Formula & Symmetry & Case & Functional & Remark & Result \\
\hline
Zr₃CN₂ (101̄0) surface & P3̄m1 & 8.5 Å film & DFT (LDA) & - & DOS within ~0.2 eV of E_F 0.337 states/eV per atom \\
PdNi & R3̄m & - & DFT (PBE) & - & DOS within ~0.2 eV of E_F 1.549 states/eV per atom; average v_F 2.926 10⁵ m/s; degree of spin polarisation around E_F -79.08 %; highest spin moment of any atom 0.815 μB \\
Ta₂NbC₃ (101̄0) surface & P3̄m1 & 10.9 Å film & DFT (PBEsol) & - & DOS within ~0.2 eV of E_F 0.409 states/eV per atom \\
NbSiC₂ (112̄0) surface & P6₃mc & 6.4 Å film & DFT (LDA) & - & DOS within ~0.2 eV of E_F 0.339 states/eV per atom \\
TiSSe & P3m1 & two-dimensional crystal, 3 layers & DFT (r2SCAN) & - & DOS within ~0.2 eV of E_F 0.178 states/eV per atom \\
ReCoP & Pnma & (010) surface, 5.7 Å film & DFT (PBE) & - & DOS within ~0.2 eV of E_F 1.144 states/eV per atom \\
fluorite-type PtAl₂ (111) surface & - & 6.8 Å film & DFT (PBEsol) & doubtful & DOS within ~0.2 eV of E_F 0.407 states/eV per atom \\
hcp Cd & - & - & DFT (PBE) & doubtful & DOS within ~0.2 eV of E_F 0.259 states/eV per atom; average v_F 12.93 10⁵ m/s \\
face-centered cubic Ti (110) surface & - & 8.6 Å film & DFT (r2SCAN) & - & DOS within ~0.2 eV of E_F 1.209 states/eV per atom \\
RuIr (112̄0) surface & R3̄m & 6.8 Å film & revPBE & - & DOS within ~0.2 eV of E_F 1.408 states/eV per atom \\
CoFe (001) surface & Imma & 4.0 Å film & DFT (PBEsol) & - & DOS within ~0.2 eV of E_F 0.803 states/eV per atom; degree of spin polarisation around E_F -54.20 %; highest spin moment of any atom 2.773 μB \\
L10 PtZn & P4/mmm & (110) surface, 18.3 Å film & revPBE & - & DOS within ~0.2 eV of E_F 0.265 states/eV per atom \\
Mo₃SnTe₈ & Pm & two-dimensional crystal, 1 layer & r2SCAN+rVV10 & - & DOS within ~0.2 eV of E_F 0.387 states/eV per atom \\
MoPt (001) surface & Pmma & 14.7 Å film & DFT (LDA) & - & DOS within ~0.2 eV of E_F 0.789 states/eV per atom \\
WP & P-6m2 & (11-20) surface, 9.6 Å film & DFT (PBEsol) & - & DOS within ~0.2 eV of E_F 0.728 states/eV per atom \\
C49 TiSi2 & Cmcm & (001) surface, 5.3 Å film & DFT (PBEsol) & - & DOS within ~0.2 eV of E_F 0.480 states/eV per atom \\
CoAgAs4 & R-3m & - & DFT (PBE) & - & DOS within ~0.2 eV of E_F 0.448 states/eV per atom \\
TiNbGe₄ (110) surface & F222 & 6.5 Å film & DFT (PBEsol) & - & DOS within ~0.2 eV of E_F 0.523 states/eV per atom \\
L12 ScIn₃ & - & - & DFT (PBEsol) & - & DOS within ~0.2 eV of E_F 0.515 states/eV per atom \\
HfMoN₂ (112̄0) surface & P6̄m2 & 8.8 Å film & DFT (PBEsol) & - & DOS within ~0.2 eV of E_F 0.442 states/eV per atom \\
ZrSnSe4 & P2/m & sheet, 2 layers & rev-vdW-DF2 & doubtful: the average over energy may be far from the value at the Fermi level itself, and can even change the other way & DOS within ~0.2 eV of E_F 0.236 states/eV per atom \\
2H-NbSe₂ & - & two-dimensional crystal, 2 layers & r2SCAN+D3(BJ) & - & DOS within ~0.2 eV of E_F 0.897 states/eV per atom \\
PtCu2 & I4/mmm & (100) surface, 4.1 Å film & rev-vdW-DF2 & doubtful: the cell's symmetry or starting geometry may have kept it from a lower structure & DOS within ~0.2 eV of E_F 0.777 states/eV per atom \\
TaAl₁₂ (001) surface & Im3̄ & 7.7 Å film & DFT (r2SCAN) & - & DOS within ~0.2 eV of E_F 0.379 states/eV per atom \\